alpha-Al2O3 (R-3c), C on Al's site next to C on O's site, charge -3, C1 symmetry, atom: the other of the defect's two C, with 1 C and 1 Al as neighbours; r²SCAN; C–C–Al bond angle: 142 °